Calculated properties

Within r²SCAN+rVV10, a neutral In atom on Ga's site in clean (110)-oriented GaSb surface (1.58 nm² cell) is found to have a QTAIM charge of the In atom in the top atomic layer of 0.47 e, a Bader atomic charge of In in layer 2 of 0.47 e, a net atomic charge of In from Bader analysis, third layer of 0.47 e, a net Bader charge on the In atom, fourth atomic layer of 0.49 e and a sixth-layer In Bader charge of 0.49 e.